At the r²SCAN+rVV10 level, a shorted MIM capacitor with a wurtzite AlN(0001) layer and SrIrO3(001) electrodes (IrO2 termination) (8 cation planes thick, cubic perovskite SrIrO3 strained to fit the film, single domain, at the interface that the polarization points away from) (remark: not checked against measurements; an electrode reconstructed; an interface reacted) shows a d(outermost film cations–first electrode plane) of 2.23 angstrom, an intralayer buckling of the electrode's 1st layer of 2.99 angstrom, a Bader charge per unit area of the electrode half nearer the interface of -3.51 e/nm², a mean Bader charge q_Bader of the film's outermost N of -1.59 e and a maximum height of the film's N atoms above its outermost cation plane of 2.90 angstrom.
According to r²SCAN+rVV10, a shorted capacitor of wurtzite AlN (0001) between Co(0001) electrodes (8 cation planes thick, hcp Co strained to fit the film, abrupt single-domain model, at the interface that the polarization points toward) (remark: not checked against measurements; an electrode reconstructed) has a d(outermost film cations–first electrode plane) of 2.39 angstrom, an intralayer buckling of the electrode's 1st layer of 0.24 angstrom, a Bader charge per unit area of the electrode half nearer the interface of -5.67 e/nm², a mean magnetic moment in the electrode's first plane of 1.72 μB, a mean Bader charge q_Bader of the film's outermost N of -2.39 e and a maximum height of the film's N atoms above its outermost cation plane of -0.63 angstrom.